Calculated properties

Experiment gives TiN (rock-salt (B1), Fm-3m) a formation enthalpy of -338 kJ/mol (293 K). Within PBE, titanium(III) nitride (space group P6_3/mmc) (remark: doubtful: it includes the strain energy of another functional's geometry) is found to have a formation enthalpy of -1.41 eV atom⁻¹. In experiments on WO3 (P21/c), the formation enthalpy is -201.45 kcal/mol, or -2.1839 eV/atom (298 K, yellow form). Within PBEsol, tetragonal tungstic oxide (space group P4/nmm) (remark: doubtful: it includes the strain energy of another functional's geometry) is found to have a formation enthalpy of -2.18 eV atom⁻¹. Within PBE, Al5NP4 (space group Imm2) (-0.8% [010] uniaxial strain) is found to have a mean atomic volume of 18.3 Å³/atom. Within PET-OMAD-S+D3(BJ) (machine-learned potential), MgCdPI (space group P3m1) ((0001) plane strained biaxially by +1%, remaining dimensions unchanged) is found to have a lowest ω_opt(Γ) (< 0 if imaginary) of 34.24 cm⁻¹.